LAK on r2SCAN geometries predicts that an H atom (neighbours Zn at 1.77 Å (which has 3 O), In at 1.91 Å (4 O); nearest O at 2.80 and 2.83 Å) at an O vacancy holding one H (charge -1; as H on metal; the missing O was bonded to 1 In and 3 Zn; nearest metals Zn at 1.7 Å, In at 2.0 Å, Zn at 2.3 Å, Zn at 3.1 Å and Zn at 3.2 Å) in amorphous InGaZnO4 of low density (4.75 g/cm³) (remark: such values missed their lab check, which had only other elements; a learned potential made the glass; it may ionize in a larger cell; metals trap two of the electrons, and in HSE06 such forms are almost never as stable as charge +1) has a quadrupole coupling C_Q of ²H of 0.047 MHz and a field-gradient asymmetry η of 0.53.